DFT results

KTlZrTe3 (space group P2_1/m)
functional: r2SCAN+rVV10
mh* (3° from a): 0.31 m0
hole effective mass along the b axis: 0.69 m0
hole effective mass at 3° from the c* axis: 7.2 m0

YAg5Cl8 (space group I-4)
functional: r2SCAN meta-GGA
hole effective mass in the ab plane: 1.2 m0
hole effective mass along the c axis: 32 m0

Al3Pu(BO3)4 (space group C2)
functional: r2SCAN meta-GGA
hole effective mass along a direction 15° from [10−1]: 27 m0

Cu2VO3(AsO4) (space group Cm)
functional: r2SCAN meta-GGA
mh* (6° from a): 2.3 m0
hole effective mass along the b axis: 7.7 m0
hole effective mass at 6° from the c* axis: 27 m0